Calculated properties

crystal  space group  case  theory  lowest optical phonon at the zone centre (negative if imaginary) [cm⁻¹]
4H hexagonal Ag  -  [11̄00] axis strained uniaxially by -0.75%  SCC-DFTB (tight binding)  31.60
ordered Na₀.₅Li₂.₅P  P3m1, No. 156  -  DFT (PBEsol)  112.7
NbCl₂Br₂  Cm, No. 8  -  PBE+D3(BJ)  40.35
Lu3GaO6  R3  -  MACE-MPA-0+D3(BJ) (machine-learned potential)  116.6